Computed values

crystal & system & theory & remark & thermodynamic threshold energy at 0 K [eV] \\
\hline
gas-phase ion-pair formation e⁻ + SnCl2(thf) → SnCl(thf)⁺ + Cl⁻ + e⁻ & thf: tetrahydrofuran & PBE0-D3(BJ)//ωB97X-D3(BJ) & not checked against measurements & 6.47 \\
gas-phase dissociative electron attachment e⁻ + GeEt3 → GeEt2⁻ + C2H5 & - & B2GP-PLYP-D3(BJ)//ωB97X-D3(BJ) & not checked against measurements & 1.35 \\
the gas-phase ion-pair formation e⁻ + BBr3(CO) → BBr3⁻ + CO⁺ + e⁻ & - & r²SCAN-D4//ωB97X-D3(BJ) & not checked against measurements & 13.06 \\
ionizing electron–CF3CH2OCF2CHF2 collision in the gas phase that yields the CF3CH2OCF2 cation, a neutral CHF2 fragment and 2 free electrons & parent molecule: 1,1,2,2-tetrafluoroethyl 2,2,2-trifluoroethyl ether & ωB97M-V//ωB97X-D3(BJ) & - & 11.56 \\
the gas-phase ion-pair formation e⁻ + InHEt → InH⁻ + C2H5⁺ + e⁻ & - & B2GP-PLYP-D3(BJ)//ωB97X-D3(BJ) & not checked against measurements & 8.72 \\
gas-phase dissociative ionization e⁻ + GaH2(OSiMe3) → GaH(OSiMe3)⁺ (rearranged) + H + 2 e⁻ & - & PBE0-D3(BJ)//ωB97X-D3(BJ) & not checked against measurements & 9.95 \\
gas-phase dissociative electron attachment e⁻ + AlHMeCl → AlHCl + CH3⁻ & - & r²SCAN-D4//ωB97X-D3(BJ) & not checked against measurements & 3.38 \\
gas-phase dissociative electron attachment e⁻ + PH2(NMe2) → PH2 + NMe2⁻ & - & CCSD(T)//ωB97X-D3(BJ) & not checked against measurements & 2.29 \\
the gas-phase dissociative ionization e⁻ + MoCp(CO)2 → MoCp(CO) + CO⁺ + 2 e⁻ & - & ωB97M-V//ωB97X-D3(BJ) & not checked against measurements; a ground state's spin is unsure & 16.16 \\
gas-phase dissociative ionization e⁻ + Hmmp → CH3OCH2C(CH3)2 + OH⁺ + 2 e⁻ & parent molecule: 1-methoxy-2-methyl-2-propanol & CCSD(T)//ωB97X-D3(BJ) & - & 17.10 \\
gas-phase dissociative ionization e⁻ + GaMe(iPr) → GaMe⁺ + iPr + 2 e⁻ & - & B2GP-PLYP-D3(BJ)//ωB97X-D3(BJ) & not checked against measurements & 8.80 \\
Br⁻ production by DEA to gas-phase CoClBr with CoCl as the neutral fragment & - & CCSD(T)//ωB97X-D3(BJ) & not checked against measurements; spin-contaminated & 0.58 \\